| compound | space group | functional | remark | formation energy [eV/atom] |
|---|---|---|---|---|
| Ba3AlO | No. 221 | HSE06 | - | -1.09 |
| InGa2AlAs4 | No. 82 | PET-OMat-S (machine-learned potential) | - | -0.33 |
| WC-type ZrSe | - | PET-MAD-S 1.6 (machine-learned potential) | - | -1.57 |
| KAuH3 | I4/mmm | PBEsol | - | -0.22 |
| ZnSb2Te | No. 160 | SCAN+rVV10 | - | -0.11 |
| CaAg4P2 | Cmmm | HSE06 | - | -0.33 |
| Sr5AsP7 | No. 8 | LDA | doubtful: it includes the strain energy of another functional's geometry | -0.97 |
| Li2LuYSe4 | P2/m | r2SCAN+D3(BJ) | doubtful: it includes the strain energy of another functional's geometry | -1.96 |
| TiTaAlN | No. 187 | r2SCAN | - | -1.04 |
| Sc4PAsBi2 | No. 10 | PBEsol | - | -1.09 |
| Cd5MgS4Te2 | P3m1 | HSE06 | - | -0.78 |
| BaGe2O5 | No. 15 | LDA | doubtful: it includes the strain energy of another functional's geometry | -2.30 |
| Sc3RuGaAl2Ge2 | Amm2 | rSCAN | doubtful: it includes the strain energy of another functional's geometry | -0.84 |
| SrAgO2 | Cmmm | HSE06 | doubtful: it includes the strain energy of another functional's geometry | -1.37 |
| Al4P2AsSb | R3m | LDA | doubtful: it includes the strain energy of another functional's geometry | -0.41 |
| Mn3Pb | No. 99 | PBEsol | - | 0.46 |
| Pt2CdGa | No. 123 | LAK | doubtful: it includes the strain energy of another functional's geometry | -0.52 |
| RhCu2Al | No. 216 | HSE06 | - | -0.48 |
| PrScSi | No. 139 | PBEsol | - | -0.57 |
| Zr7TiC2N2 | No. 44 | LDA | doubtful: it includes the strain energy of another functional's geometry | -1.06 |
| SrAu3Zn2 | No. 191 | r2SCAN+rVV10 | doubtful: it includes the strain energy of another functional's geometry | -0.48 |
| W2Mo3C5 | No. 187 | LDA | - | -0.23 |
| BaSrBi2O2Se3 | No. 8 | LAK | doubtful: it includes the strain energy of another functional's geometry | -1.66 |
| HfV2WN4 | No. 25 | WC | doubtful: it includes the strain energy of another functional's geometry | -1.10 |